## (100)-oriented Mg2Zn3S5 surface [I-4m2], d_slab = 5.8 Å
GAM results
calculated bandgap energy: 2.5 eV

## (11-20)-oriented BiSF surface [P6_3mc], d_slab = 8.1 Å
DFT-HSE06 results
calculated bandgap energy: 2.9 eV